Calculated properties

formula  symmetry  case  theory  result
ordered Hf0.75Zr0.25O2  I-42m, #121  +1% uniaxial strain along [001]  DFT (PBEsol)  strain-induced change in total energy 0.881 meV per atom; σ (uniaxial, tension positive) 3.002 GPa
ilmenite-type MgO3Si  -  +3% biaxial strain in the (0001) plane, other dimensions held  DFT (r2SCAN)  strain-induced change in total energy 27.82 meV per atom; avg. in-plane stress (+ = tension) 16.56 GPa